First-principles data

Ag3Cs4CuO4 [Fmm2, orthorhombic]
functional: vdW-DF3-opt1
energy of mixing from CsAgO and CsCuO in the I4/mmm structure: -0.162 meV/atom